Computed values

a-InGaZnO₄ cooled at a rate of 270 × 10¹² K/s, O atom (of a hydroxyl; neighbours In at 2.12 Å (which has 5 O), Zn at 2.17 Å (5 O), In at 2.37 Å (6 O); H at 0.973 Å; 0.97 Å from the defect) at interstitial H (charge +1; as a hydroxyl; nearest metals Ga at 2.6 Å, Zn at 2.7 Å, In at 2.7 Å, In at 3.0 Å and In at 3.0 Å), 1 eV line broadening, absolute energy scale set by the measured peak of ZnO by r2SCAN with a full core hole (remark: such values missed their lab check; a learned potential made the glass; includes a lasting rearrangement of the glass) → O K-edge absorption threshold (taken at a cross-section of 0.25 Mb) 533.10 eV, normalized first moment of the O K-edge XAS spectrum over 528–548 eV 539.43 eV, 1st peak energy in O K-XANES (of 3 peaks) 536.5 eV, O K-edge absorption peak energy (2nd of 3 peaks) 541.3 eV, O K-edge photoabsorption peak location (no. 3 of 3) 544.9 eV
amorphous gallium zinc oxide with an atomic Ga:Zn ratio of 1:5, O atom (neighbours Zn at 1.95 Å (which has 4 O), Zn at 1.97 Å (4 O), Zn at 2.00 Å (4 O), Zn at 2.14 Å (4 O)), defect-free quenched configuration #5, spectral broadening 1 eV, measured ZnO peak used as the energy calibration standard by r2SCAN with half a core hole (remark: such values missed their lab check; a learned potential made the glass) → O K-edge absorption threshold (taken at a cross-section of 0.25 Mb) 531.69 eV, normalized first moment of the O K-edge XAS spectrum over 528–548 eV 538.80 eV, 1st peak energy in O K-XANES (of 4 peaks) 533.9 eV, O K-edge absorption peak energy (2nd of 4 peaks) 537.4 eV, O K-edge photoabsorption peak location (no. 3 of 4) 540.8 eV, O K-edge XAS peak position (4th of 4 peaks) 543.0 eV
amorphous gallium zinc oxide with an atomic Ga:Zn ratio of 5:1, O atom (neighbours Ga at 1.85 Å (which has 4 O), Ga at 1.91 Å (5 O), Ga at 1.95 Å (5 O)), defect-free quenched configuration #5, spectral broadening 1 eV, measured ZnO peak used as the energy calibration standard by LAK with a full core hole on r2SCAN geometries (remark: such values missed their lab check; a learned potential made the glass) → O K-edge absorption threshold (taken at a cross-section of 0.25 Mb) 532.85 eV, normalized first moment of the O K-edge XAS spectrum over 528–548 eV 539.04 eV, 1st peak energy in O K-XANES (of 3 peaks) 534.8 eV, O K-edge absorption peak energy (2nd of 3 peaks) 542.7 eV, O K-edge photoabsorption peak location (no. 3 of 3) 544.6 eV
amorphous gallium zinc oxide with an atomic Ga:Zn ratio of 2:1, O atom (neighbours Ga at 1.81 Å (which has 4 O), Ga at 1.85 Å (4 O), Zn at 2.00 Å (4 O)), defect-free quenched configuration #7, spectral broadening 1 eV, measured ZnO peak used as the energy calibration standard by r2SCAN with a full core hole (remark: such values missed their lab check; a learned potential made the glass) → O K-edge absorption threshold (taken at a cross-section of 0.25 Mb) 532.58 eV, normalized first moment of the O K-edge XAS spectrum over 528–548 eV 538.73 eV, 1st peak energy in O K-XANES (of 2 peaks) 535.0 eV, O K-edge absorption peak energy (2nd of 2 peaks) 545.8 eV
amorphous In-Ga-Zn oxide (In:Ga:Zn = 4:2:3), O atom (neighbours Ga at 1.91 Å (which has 5 O), Ga at 2.13 Å (5 O), Ga at 2.23 Å (5 O), In at 2.25 Å (5 O)), defect-free, quenched sample 6, 1 eV broadening, energy scale calibrated to ZnO's measured peak by LAK with a full core hole on r2SCAN geometries (remark: such values missed their lab check; a learned potential made the glass) → O K-edge absorption threshold (taken at a cross-section of 0.25 Mb) 532.13 eV, normalized first moment of the O K-edge XAS spectrum over 528–548 eV 538.36 eV, 1st peak energy in O K-XANES (of 3 peaks) 534.4 eV, O K-edge absorption peak energy (2nd of 3 peaks) 537.7 eV, O K-edge photoabsorption peak location (no. 3 of 3) 540.8 eV
amorphous gallium zinc oxide with an atomic Ga:Zn ratio of 1:1, O atom (neighbours Ga at 1.92 Å (which has 4 O), Ga at 1.94 Å (4 O), Ga at 2.02 Å (4 O), Zn at 2.05 Å (4 O); 3.96 Å from the defect) at an O vacancy (charge +2; the missing O was bonded to 2 Ga and 1 Zn; nearest metals Ga at 2.0 Å, Ga at 2.1 Å, Zn at 2.5 Å, Ga at 3.3 Å and Ga at 3.4 Å), 1 eV line broadening, absolute energy scale set by the measured peak of ZnO by r2SCAN with half a core hole (remark: such values missed their lab check; a learned potential made the glass) → O K-edge absorption threshold (taken at a cross-section of 0.25 Mb) 533.21 eV, normalized first moment of the O K-edge XAS spectrum over 528–548 eV 539.26 eV, 1st peak energy in O K-XANES (of 2 peaks) 535.5 eV, O K-edge absorption peak energy (2nd of 2 peaks) 538.5 eV
non-crystalline In–Ga–Zn oxide with [In]:[Ga]:[Zn] = 1:1:4, O atom (neighbours Zn at 2.00 Å (which has 4 O), Zn at 2.09 Å (4 O), In at 2.11 Å (5 O), In at 2.20 Å (6 O)), defect-free quenched configuration #6, spectral broadening 1 eV, measured ZnO peak used as the energy calibration standard by r2SCAN with a full core hole (remark: such values missed their lab check; a learned potential made the glass) → O K-edge absorption threshold (taken at a cross-section of 0.25 Mb) 531.84 eV, normalized first moment of the O K-edge XAS spectrum over 528–548 eV 538.36 eV, 1st peak energy in O K-XANES (of 4 peaks) 533.2 eV, O K-edge absorption peak energy (2nd of 4 peaks) 535.9 eV, O K-edge photoabsorption peak location (no. 3 of 4) 540.5 eV, O K-edge XAS peak position (4th of 4 peaks) 542.8 eV
amorphous indium gallium oxide with an atomic In:Ga ratio of 1:1, O atom (neighbours Ga at 1.90 Å (which has 4 O), Ga at 1.94 Å (4 O), Ga at 2.03 Å (6 O), In at 2.38 Å (6 O); 3.9 Å from the defect) at an O vacancy (charge +2; the missing O was bonded to 3 Ga; nearest metals Ga at 2.2 Å, Ga at 2.2 Å, Ga at 2.8 Å, Ga at 2.9 Å and Ga at 3.5 Å), 1 eV line broadening, absolute energy scale set by the measured peak of ZnO by LAK with a full core hole on r2SCAN geometries (remark: such values missed their lab check; a learned potential made the glass) → O K-edge absorption threshold (taken at a cross-section of 0.25 Mb) 532.95 eV, normalized first moment of the O K-edge XAS spectrum over 528–548 eV 538.48 eV, 1st peak energy in O K-XANES (of 2 peaks) 535.1 eV, O K-edge absorption peak energy (2nd of 2 peaks) 539.2 eV
amorphous form of Ga₂O₃, O atom (of a hydroxyl; neighbours Ga at 1.88 Å (which has 4 O), Ga at 1.94 Å (5 O); H at 0.976 Å; 0.98 Å from the defect) at interstitial H (charge +1; as a hydroxyl; nearest metals Ga at 2.4 Å, Ga at 2.5 Å, Ga at 3.0 Å, Ga at 3.1 Å and Ga at 3.2 Å), 1 eV line broadening, absolute energy scale set by the measured peak of ZnO by LAK with a full core hole on r2SCAN geometries (remark: such values missed their lab check; a learned potential made the glass) → O K-edge absorption threshold (taken at a cross-section of 0.25 Mb) 534.48 eV, normalized first moment of the O K-edge XAS spectrum over 528–548 eV 539.52 eV, 1st peak energy in O K-XANES (of 2 peaks) 537.3 eV, O K-edge absorption peak energy (2nd of 2 peaks) 540.8 eV
non-crystalline In–Ga–Zn oxide with [In]:[Ga]:[Zn] = 2:1:1, O atom (neighbours Ga at 1.83 Å (which has 4 O), In at 2.10 Å (6 O), In at 2.21 Å (6 O)), defect-free quenched configuration #5, spectral broadening 1 eV, measured ZnO peak used as the energy calibration standard by r2SCAN with a full core hole (remark: such values missed their lab check; a learned potential made the glass) → O K-edge absorption threshold (taken at a cross-section of 0.25 Mb) 531.86 eV, normalized first moment of the O K-edge XAS spectrum over 528–548 eV 538.33 eV, 1st peak energy in O K-XANES (of 3 peaks) 533.6 eV, O K-edge absorption peak energy (2nd of 3 peaks) 538.6 eV, O K-edge photoabsorption peak location (no. 3 of 3) 541.6 eV
amorphous Ga-Zn oxide (Ga:Zn = 1:2), O atom (neighbours Zn at 1.90 Å (which has 4 O), Zn at 1.93 Å (4 O), Zn at 1.98 Å (4 O), Zn at 2.08 Å (4 O)), defect-free, quenched sample 7, rearranged to a lower form, 1 eV broadening, energy scale calibrated to ZnO's measured peak by LAK with a full core hole on r2SCAN geometries (remark: such values missed their lab check; a learned potential made the glass) → O K-edge absorption threshold (taken at a cross-section of 0.25 Mb) 531.82 eV, normalized first moment of the O K-edge XAS spectrum over 528–548 eV 538.80 eV, 1st peak energy in O K-XANES (of 4 peaks) 534.4 eV, O K-edge absorption peak energy (2nd of 4 peaks) 537.5 eV, O K-edge photoabsorption peak location (no. 3 of 4) 544.4 eV, O K-edge XAS peak position (4th of 4 peaks) 547.1 eV
amorphous In-Ga oxide (In:Ga = 1:2), O atom (neighbours Ga at 1.91 Å (which has 6 O), In at 2.09 Å (5 O), In at 2.23 Å (6 O)), defect-free, quenched sample 7, 1 eV broadening, energy scale calibrated to ZnO's measured peak by r2SCAN with half a core hole (remark: such values missed their lab check; a learned potential made the glass) → O K-edge absorption threshold (taken at a cross-section of 0.25 Mb) 531.29 eV, normalized first moment of the O K-edge XAS spectrum over 528–548 eV 538.92 eV, 1st peak energy in O K-XANES (of 3 peaks) 535.8 eV, O K-edge absorption peak energy (2nd of 3 peaks) 540.3 eV, O K-edge photoabsorption peak location (no. 3 of 3) 546.4 eV
non-crystalline In–Ga–Zn oxide with [In]:[Ga]:[Zn] = 2:3:1, O atom (neighbours Ga at 1.90 Å (which has 4 O), Ga at 1.90 Å (4 O), Zn at 2.00 Å (4 O), Zn at 2.15 Å (4 O)), defect-free quenched configuration #8, spectral broadening 1 eV, measured ZnO peak used as the energy calibration standard by LAK with a full core hole on r2SCAN geometries (remark: such values missed their lab check; a learned potential made the glass) → O K-edge absorption threshold (taken at a cross-section of 0.25 Mb) 533.06 eV, normalized first moment of the O K-edge XAS spectrum over 528–548 eV 538.61 eV, 1st peak energy in O K-XANES (of 2 peaks) 535.2 eV, O K-edge absorption peak energy (2nd of 2 peaks) 540.9 eV
amorphous indium zinc oxide with an atomic In:Zn ratio of 1:2, O atom (of a hydroxyl; neighbours In at 2.09 Å (which has 5 O), In at 2.17 Å (6 O); H at 0.980 Å; 0.98 Å from the defect) at interstitial H (charge +1; as a hydroxyl; nearest metals Zn at 2.3 Å, In at 2.6 Å, In at 2.8 Å, In at 2.9 Å and Zn at 3.2 Å), 1 eV line broadening, absolute energy scale set by the measured peak of ZnO by r2SCAN with half a core hole (remark: such values missed their lab check; a learned potential made the glass) → O K-edge absorption threshold (taken at a cross-section of 0.25 Mb) 533.28 eV, normalized first moment of the O K-edge XAS spectrum over 528–548 eV 539.72 eV, 1st peak energy in O K-XANES (of 2 peaks) 536.1 eV, O K-edge absorption peak energy (2nd of 2 peaks) 539.7 eV
amorphous In-Zn oxide (In:Zn = 5:1), O atom (neighbours Zn at 1.90 Å (which has 4 O), In at 2.05 Å (5 O), In at 2.21 Å (4 O), In at 2.38 Å (6 O); 2.36 Å from the defect) at an O vacancy (charge 0; the missing O was bonded to 3 In; nearest metals In at 1.8 Å, In at 1.9 Å, In at 2.4 Å, Zn at 3.0 Å and In at 3.8 Å), 1 eV broadening, energy scale calibrated to ZnO's measured peak by r2SCAN with half a core hole (remark: such values missed their lab check; a learned potential made the glass) → O K-edge absorption threshold (taken at a cross-section of 0.25 Mb) 531.17 eV, normalized first moment of the O K-edge XAS spectrum over 528–548 eV 538.33 eV, 1st peak energy in O K-XANES (of 4 peaks) 532.4 eV, O K-edge absorption peak energy (2nd of 4 peaks) 534.9 eV, O K-edge photoabsorption peak location (no. 3 of 4) 538.3 eV, O K-edge XAS peak position (4th of 4 peaks) 544.6 eV
amorphous In-Ga oxide (In:Ga = 2:1), O atom (neighbours Ga at 1.91 Å (which has 4 O), In at 2.12 Å (5 O), In at 2.21 Å (5 O), In at 2.31 Å (6 O); 2.32 Å from the defect) at an O vacancy (charge 0; the missing O was bonded to 4 In; nearest metals In at 1.7 Å, In at 1.9 Å, In at 2.3 Å, In at 2.4 Å and Ga at 3.5 Å), 1 eV broadening, energy scale calibrated to ZnO's measured peak by r2SCAN with half a core hole (remark: such values missed their lab check; a learned potential made the glass; it may ionize in a larger cell) → O K-edge absorption threshold (taken at a cross-section of 0.25 Mb) 531.34 eV, normalized first moment of the O K-edge XAS spectrum over 528–548 eV 538.76 eV, 1st peak energy in O K-XANES (of 3 peaks) 534.7 eV, O K-edge absorption peak energy (2nd of 3 peaks) 540.2 eV, O K-edge photoabsorption peak location (no. 3 of 3) 543.9 eV
amorphous indium zinc oxide with an atomic In:Zn ratio of 2:1, O atom (neighbours Zn at 1.98 Å (which has 4 O), In at 2.16 Å (6 O), In at 2.19 Å (6 O), In at 2.30 Å (6 O)), defect-free quenched configuration #6, spectral broadening 1 eV, measured ZnO peak used as the energy calibration standard by r2SCAN with half a core hole (remark: such values missed their lab check; a learned potential made the glass) → O K-edge absorption threshold (taken at a cross-section of 0.25 Mb) 531.56 eV, normalized first moment of the O K-edge XAS spectrum over 528–548 eV 538.34 eV, 1st peak energy in O K-XANES (of 3 peaks) 533.7 eV, O K-edge absorption peak energy (2nd of 3 peaks) 536.8 eV, O K-edge photoabsorption peak location (no. 3 of 3) 539.4 eV
non-crystalline In–Ga–Zn oxide with [In]:[Ga]:[Zn] = 1:2:1, O atom (of those within 4 Å) whose 1s level changes most at an O vacancy (charge 0) by r2SCAN with half a core hole (remark: such values missed their lab check; a learned potential made the glass; some sites include a lasting rearrangement of the glass) → O K-edge XAS onset energy averaged over 32 sites (at a cross section of 0.25 Mb, broadened by 1 eV, aligned to the experimental ZnO peak) 531.90 eV, onset energy E_onset of the O K absorption edge at 0.25 Mb (smallest of 32 site values, 1 eV broadening, calibrated against the measured ZnO peak) 530.49 eV, highest O K-edge XAS onset energy among 32 sites (at a cross section of 0.25 Mb, broadened by 1 eV, aligned to the experimental ZnO peak) 532.95 eV, O K-edge NEXAFS onset scatter (1σ, N = 32 sites) 0.59 eV, mean O K-edge leading-edge position at 0.25 Mb for the 7 sites with 2 Ga and 1 Zn in the first coordination shell (1 eV broadening, calibrated to the experimental ZnO peak position) 532.40 eV, mean O K-edge leading-edge position at 0.25 Mb for the 3 sites with 2 In and 1 Ga in the first coordination shell (1 eV broadening, calibrated to the experimental ZnO peak position) 531.18 eV
amorphous In-Ga-Zn oxide (In:Ga:Zn = 1:4:1), O atom (neighbours Ga at 1.84 Å (which has 4 O), Zn at 1.88 Å (4 O), Ga at 1.93 Å (5 O)), defect-free, quenched sample 4, 1 eV broadening, energy scale calibrated to ZnO's measured peak by LAK with a full core hole on r2SCAN geometries (remark: such values missed their lab check; a learned potential made the glass) → O K-edge absorption threshold (taken at a cross-section of 0.25 Mb) 532.64 eV, normalized first moment of the O K-edge XAS spectrum over 528–548 eV 538.85 eV, 1st peak energy in O K-XANES (of 4 peaks) 534.1 eV, O K-edge absorption peak energy (2nd of 4 peaks) 537.6 eV, O K-edge photoabsorption peak location (no. 3 of 4) 540.8 eV, O K-edge XAS peak position (4th of 4 peaks) 546.3 eV
non-crystalline In–Ga–Zn oxide with [In]:[Ga]:[Zn] = 2:1:3, O atom (neighbours Zn at 2.06 Å (which has 6 O), In at 2.10 Å (5 O), Zn at 2.11 Å (5 O), In at 2.37 Å (6 O)), defect-free quenched configuration #2, spectral broadening 1 eV, measured ZnO peak used as the energy calibration standard by r2SCAN with half a core hole (remark: such values missed their lab check; a learned potential made the glass) → O K-edge absorption threshold (taken at a cross-section of 0.25 Mb) 530.88 eV, normalized first moment of the O K-edge XAS spectrum over 528–548 eV 538.30 eV, 1st peak energy in O K-XANES (of 2 peaks) 536.8 eV, O K-edge absorption peak energy (2nd of 2 peaks) 540.2 eV
non-crystalline In–Ga–Zn oxide with [In]:[Ga]:[Zn] = 3:2:1, O atom (of a hydroxyl; neighbours In at 2.07 Å (which has 5 O), In at 2.14 Å (6 O); H at 0.976 Å; 0.98 Å from the defect) at interstitial H (charge +1; as a hydroxyl; nearest metals In at 2.6 Å, Ga at 2.6 Å, In at 2.8 Å, In at 3.1 Å and In at 3.1 Å), 1 eV line broadening, absolute energy scale set by the measured peak of ZnO by LAK with a full core hole on r2SCAN geometries (remark: such values missed their lab check; a learned potential made the glass; includes a lasting rearrangement of the glass) → O K-edge absorption threshold (taken at a cross-section of 0.25 Mb) 533.15 eV, normalized first moment of the O K-edge XAS spectrum over 528–548 eV 539.31 eV, 1st peak energy in O K-XANES (of 3 peaks) 537.3 eV, O K-edge absorption peak energy (2nd of 3 peaks) 538.6 eV, O K-edge photoabsorption peak location (no. 3 of 3) 546.5 eV
non-crystalline In–Ga–Zn oxide with [In]:[Ga]:[Zn] = 1:3:2, O atom (neighbours Ga at 1.93 Å (which has 5 O), Ga at 1.94 Å (5 O), Zn at 2.04 Å (5 O), In at 2.16 Å (5 O)), defect-free quenched configuration #7, spectral broadening 1 eV, measured ZnO peak used as the energy calibration standard by r2SCAN with half a core hole (remark: such values missed their lab check; a learned potential made the glass) → O K-edge absorption threshold (taken at a cross-section of 0.25 Mb) 532.48 eV, normalized first moment of the O K-edge XAS spectrum over 528–548 eV 539.34 eV, 1st peak energy in O K-XANES (of 3 peaks) 535.2 eV, O K-edge absorption peak energy (2nd of 3 peaks) 539.9 eV, O K-edge photoabsorption peak location (no. 3 of 3) 542.5 eV
amorphous In-Ga-Zn oxide (In:Ga:Zn = 5:1:3), O atom (of a hydroxyl; neighbours In at 2.18 Å (which has 5 O), In at 2.20 Å (6 O), Zn at 2.38 Å (5 O); H at 0.998 Å; 1.0 Å from the defect) at interstitial H (charge +1; as a hydroxyl; nearest metals Zn at 2.4 Å, Ga at 2.4 Å, In at 2.4 Å, In at 2.5 Å and Zn at 2.6 Å), 1 eV broadening, energy scale calibrated to ZnO's measured peak by r2SCAN with a full core hole (remark: such values missed their lab check; a learned potential made the glass) → O K-edge absorption threshold (taken at a cross-section of 0.25 Mb) 533.14 eV, normalized first moment of the O K-edge XAS spectrum over 528–548 eV 539.15 eV, energy of the absorption maximum in the single-peaked O K-edge spectrum 538.6 eV
amorphous In-Zn oxide (In:Zn = 1:1), O atom (of those within 4 Å) whose 1s level changes most at an O vacancy (charge +2) by r2SCAN with a full core hole (remark: such values missed their lab check; a learned potential made the glass; some sites aren't minima in HSE06; some sites include a lasting rearrangement of the glass) → O K-edge XAS onset energy averaged over 32 sites (at a cross section of 0.25 Mb, broadened by 1 eV, aligned to the experimental ZnO peak) 531.38 eV, onset energy E_onset of the O K absorption edge at 0.25 Mb (smallest of 32 site values, 1 eV broadening, calibrated against the measured ZnO peak) 530.22 eV, highest O K-edge XAS onset energy among 32 sites (at a cross section of 0.25 Mb, broadened by 1 eV, aligned to the experimental ZnO peak) 532.16 eV, O K-edge NEXAFS onset scatter (1σ, N = 32 sites) 0.41 eV, mean O K-edge leading-edge position at 0.25 Mb for the 9 sites with 2 In and 2 Zn in the first coordination shell (1 eV broadening, calibrated to the experimental ZnO peak position) 531.47 eV, arithmetic mean of the oxygen K-edge onsets of the 4 sites whose bonding environment is 3 In (defined at 0.25 Mb, 1 eV spectral broadening, energy axis calibrated with the measured ZnO peak) 531.04 eV